First-principles data

Rh2AgZn3 (space group Cmmm) | DFT-r2SCAN | formation energy: -0.37 eV per atom
V3C (space group P6322) | DFT-r2SCAN | cell volume per atom: 11.7 Å^3/atom
Mo3Si4 (space group I4/mmm) | DFT-r2SCAN | shear modulus μ: 175 GPa | elastic modulus: 418 GPa
Na2RuO3 (space group C2/m) | PBEsol+DMFT at 600 K, paramagnetic | equal-time local moment from DMFT: 2.05 μB | long-lived local magnetic moment (DMFT): 1.69 μB | band gap of the paramagnetic state from DMFT: 0.0 eV